First-principles data

ωB97M-V/SMD//B3LYP-D4 with no outer waters run on [WO₂(C₆H₅O)(OH)₂]⁻ in aqueous solution, trigonal bipyramidal, singlet, ligand bound by 1 phenolic O; ligand, in any protonation state: phenolate finished: Wiberg bond order from W to the ligand's phenolic O = 0.64, smallest W–O Wiberg index among the oxo groups = 1.55, maximum tungsten–oxo bond order (Wiberg) = 1.59, minimum W–OH Wiberg bond order = 0.63, max. WBI(W–OH) = 0.73